formula; space group; system; theory; remark; result
the reaction Ti(N(CH3)2)2Cl2* + AlH3* → Ti(N(CH3)2)2Cl* + AlH3Cl* on Al-terminated γ-TiAl(110); -; -; harmonic transition-state theory on r2SCAN+rVV10//rev-vdW-DF2; "the same calculation in rev-vdW-DF2 missed its lab check on barriers; a bond is so stretched that an adsorbate may be little more than its pieces; the slab's lower magnetic state isn't used; further bonds break past the saddle"; 300 °C reverse rate constant per site at unit coverages, log10(k/s⁻¹) -0.8
Mo(110), with half a layer of O in threefold hollows (2×1); -; "surface Mo atom (bonded to 2 O and 10 Mo, and to Cl of the adsorbate; 1.1 Å below the adsorbate-free surface's top heavy atom; one of 2 alike) beside the adsorbed product of the step TiCl4 → TiCl3* + Cl*, coverage 0.89 per nm²"; r2SCAN on r2SCAN+rVV10 geometries; the product may have lower forms; "ground-state q_Bader(Mo) 0.71 e; Bader charge of Mo with the core hole (hole charge included) 0.24 e"
α-cristobalite SiO2(101) with 4.9 single silanols per nm²; -; etch step (*O)3SiF + HF(g) + MeOH(g) → (*O)2SiF2 + *OH + CH3OH(g) (HF breaking the Si-O back bond, with MeOH as the proton's relay), 1.63 nm² cell; HSE06-D3(BJ)//r2SCAN+rVV10 with a CCSD(T) cluster correction; "r2SCAN+rVV10 missed its lab check on barriers; a better way to the gas may need less"; effective barrier (largest energy rise from an earlier to a later state along the pathway, including desorption) 1.71 eV
the reaction SiFI3* → SiI3* + F* on Si-terminated C54-TiSi2(111); -; -; optB88-vdW//rev-vdW-DF2; not checked against measurements; reaction energy with each species adsorbed separately -0.68 eV
P-doped amorphous SiO2 (PSG) with eight Si atoms for every P atom (simulation cell Si32P4O74); -; reaction Si-O + HF → Si-F + H-O of one molecule with one Si-O bond, at one 1.61 Å bond picked as typical, with the attacked Si bonded to 4 O, and the leaving O to 2 Si at an angle of 162° to the bond; PBE0-D3(BJ) on r2SCAN+rVV10 geometries; "the glass is a bond-switching model; a higher saddle may lie on the way"; calculated E_LUMO − E_HOMO at Γ for the TS cell 7.78 eV
inward hopping of N at the Si termination of TaSi2(10-12); -; 1.0 N atoms/nm², from its most stable site up to 2.15 Å deep to that 2.15 to 4.3 Å deep; RPBE + harmonic transition-state theory on rescaled rev-vdW-DF2 geometries and vibrations; "not checked against measurements; rough, as the saddle is mainly a motion of other atoms; the saddle leads to a state with a displaced host atom"; "log₁₀[k(200 °C)/s⁻¹] 0.0; log₁₀[k(300 °C)/s⁻¹] 2.3; log₁₀[k(400 °C)/s⁻¹] 3.9"
alpha-aluminum(III) oxide; R-3c; O vacancy, charge +2; GGA-PBEsol; "a lower structure may have been missed; this charge state may not be the stable one"; distance of the 4 nearest-neighbour Al atoms from the vacant lattice site 2.15 Å
one aluminum atom on free-standing monolayer 1H-TaS2 with one tantalum vacancy; -; -; RPBE on rev-vdW-DF2 geometries; the same calculation in r2SCAN+rVV10 missed its lab check; "E_ads at the most favorable site, referenced to the isolated atom, positive for binding 6.61 eV; E_TS − E_free atom for penetration through the sheet -6.56 eV; energy of the lowest-energy site referenced to the adatom on the pristine sheet -3.70 eV; E_TS for penetration vs. adatom on the pristine sheet -3.66 eV"
reduced-density amorphous InGaZnO4 (ρ = 4.75 g cm⁻³); -; "O atom (bonded to 1 In, 2 Ga and 1 Zn; 3.13 Å from the defect) at an O vacancy (charge 0; the missing O was bonded to 1 In, 1 Ga and 2 Zn; nearest metals Zn at 2.1 Å, Ga at 2.2 Å, In at 2.3 Å, Zn at 2.4 Å and Zn at 3.0 Å)"; LAK on r2SCAN geometries; "such values missed their lab check; a learned potential made the glass"; ¹⁷O quadrupole coupling constant (C_Q) -3.18 MHz
gas-phase reaction Ti(CH3CH(CH3)O)4 → Ti(CH3CH(CH2)O)(CH3CH(CH3)O)2 + CH3CH(CH3)OH; -; -; transition-state theory on ωB97M(2)//PBE0-D3(BJ) with Lindemann falloff; "the same calculation in ωB97M-V missed its lab check on main-group rates; the saddle lies below the separated products"; log10(k/s⁻¹) at 300 °C and 100 Pa N2 -6.2
pristine bixbyite-type In2O3(111) after adsorption of 13.5 H/nm²; -; reaction H(g) → H(surface), 1.78 nm² cell; RPBE//r2SCAN+rVV10; "not checked against measurements; a rebuilt layer, which a real surface needn't reach; electrons probably enter the slab's conduction band, so it's sensitive to the cell and method"; ΔE_r averaged over coverage from 0 to this value -2.36 eV
an O vacancy in amorphous In-Ga-Zn oxide (In:Ga:Zn = 10:1:1); -; 177-atom sample no. 2; HSE06 hybrid DFT; "a learned potential made the glass; not checked against measurements; the highest saddle's energy is only estimated"; long-range migration barrier from the lowest-energy site, charge state +2 1.30 eV
diamond cubic elemental silicon; -; Te_{Si}-V_{Si} complex, net spin 1 μB at charge +1 and 2 μB at charge 0; r2SCAN + one-dimensional multiphonon theory with HSE06 coupling; "the spin is unsure; the carrier changes its orbital on the way; from an extrapolated curve; such values missed their lab check badly, and real capture can be far faster"; direct NMP hole capture cross section, 300 K, charge state 0 1.1e-14 cm²
the aqueous cleavage of the B-F bond of [B(OH)2F-F]⁻ by OH⁻; -; 3 further explicit waters, etchant at 1 mol/L, dissociative path; ωB97M-V/SMD//B3LYP-D4; "this method missed its lab check; continuum solvation is poor at so high a charge"; "ΔE‡_elec(gas) contribution to ΔG‡ (25 °C) 238.2 kJ/mol; implicit-solvent correction to the activation free energy at 25 °C -234.0 kJ/mol; contribution of the zero-point energy change to the free energy of activation at 25 °C 15.1 kJ/mol; thermal enthalpy term in the activation free energy at 25 °C -6.1 kJ/mol; entropy correction (-TΔS) to the Gibbs activation energy at 25 °C 63.8 kJ/mol"
wurtzite AlN doped with 16.7% In on the cation sites; -; stress-free, one quasi-random Al40In8N48 cell; r2SCAN+rVV10; not checked against measurements; "unit-cell parameter a 3.172 Å; unit-cell dimension along the c axis 5.101 Å"
gas-phase dissociative electron attachment e⁻ + ZnHEt → ZnH + C2H5⁻; -; -; r2SCAN-D4//ωB97X-D3(BJ); not checked against measurements; 0 K thermochemical threshold energy 3.05 eV